Simulation summary

| compound | space group | case | functional | result |
|---|---|---|---|---|
| CuIrMg4 | P4/mmm | on the lattice of IrCuIn4 | r2SCAN | phonon-limited resistivity at 300 K 7.4 μΩ cm |
| AlCu2Ga3O8 | R-3m | - | MACE-MPA-0 (machine-learned potential) | formation energy -1.78 eV per atom |
| Br5ClMgPb2 | Cm | - | PET-OMat-S (machine-learned potential) | bulk modulus 7 GPa |
| CGe6Sn | Cm | - | BEEF-vdW | volume 22.2 Å³ per atom |